Within DFT (PBEsol), tetragonal Ga3Cu12Ir [P4/mmm] is found to have a density of 9.948 g/cm³, a mean distance to the nearest neighbour of 2.547 Å, a lattice constant a of 3.685 Å, a lattice constant c of 14.31 Å and a mean distance from the Cu site to its 12 nearest neighbours of 2.580 Å. Sr3Fe2O4Br2 [I4/mmm] (on the lattice of Sr3Fe2O4Cl2) was studied in PET-OMat-S (machine-learned potential), where its elastic constant C44 equals 33.58 GPa, its Poisson's ratio (Hill average) equals 0.269, its longitudinal speed of sound in a polycrystal equals 5.035 km/s, its transverse speed of sound in a polycrystal equals 2.829 km/s and its elastic Debye temperature equals 363.3 K. orthorhombic Mg2BeSeTe2 [Imm2] (under biaxial strain of -2.4% in the (010) plane) was studied in DFT (r2SCAN), where its median energy of the optical transitions equals 5.859 eV, its energy relative to the unstrained cell equals 8.136 meV/atom and its mean in-plane stress, positive in tension equals -1.984 GPa. monoclinic La3GeS2 [C2/m] (ordered Immm structure) was studied in mTASK, where its density of states within about 0.4 eV of the Fermi level equals 0.289 states/eV per atom. CaAl2ZrO6 [R32] was studied in hybrid DFT (HSE06), where its mean electron mass equals 1.30 electron masses. C5H4P2O3Se2 [P-1] (at 2 GPa) was studied in HSE06+D3, where its density equals 2.575 g/cm³, its mean distance to the nearest neighbour equals 1.388 Å and its mean distance from the P site to its 2 nearest neighbours equals 1.409 Å. ZrCoNi [Cmcm] was studied in DFT (PBEsol), where its energy of formation equals -0.4 eV per atom. Within PBEsol+DMFT, MnAu2Ag6 [P-1] (+2% uniaxial strain along [100]) is found to have a largest lasting moment of a d shell in the paramagnet of 3.839 μB and a largest instantaneous moment of a d shell of 3.914 μB.